Computed values

O_S in freestanding 1L MoS₂ (2H phase, biaxial strain ε = −2%) | r2SCAN+rVV10 (remark: a lower bound, as the guest's own compounds aren't counted; not checked against measurements) | ΔEf, neutral charge state, Mo-rich, O supplied by O₂ gas: -2.99 eV | ΔEf, neutral charge state, S-rich, O supplied by O₂ gas: -1.62 eV
Au on W's site in free-standing monolayer 2H-WSe2 | r2SCAN+rVV10 (remark: not checked against measurements) | ΔEf(q = 0) with μ_Au from fcc Au and μ_W from bcc W: 5.45 eV
Hf_S in free-standing monolayer 2H-WS₂ | rev-vdW-DF2 (remark: not checked against measurements) | formation energy when neutral (from hcp Hf and α-S): 3.28 eV
an adatom of Al on free-standing monolayer 2H-MoTe2 | rev-vdW-DF2 (remark: a carrier spreads over the cell; not checked against measurements) | uncharged-defect formation energy (μ_Al from bulk fcc Al): 1.96 eV
substitutional Bi on the B site (Bi_B) in freestanding monolayer h-BN | hybrid DFT (HSE06) (remark: depends on the cell's size; a lower bound, as the guest's own compounds aren't counted; not checked against measurements) | formation energy of the neutral defect (B-rich, Bi from solid Bi): 5.55 eV | formation energy of the neutral defect (N-rich, Bi from solid Bi): 2.88 eV